Calculated properties

| Compound | Space group | Method | Remark | Result |
|---|---|---|---|---|
| K2CuAs | Cmcm | r2SCAN+rVV10 | - | density 3.32 g cm⁻³; energy relative to competing phases -27 meV/atom; cohesive energy per atom 2.70 eV atom⁻¹ |
| LiAg2DyCl6 | #146 | r2SCAN+rVV10 | 4f moments left out | magnetic moment 0.00 Bohr magnetons per atom |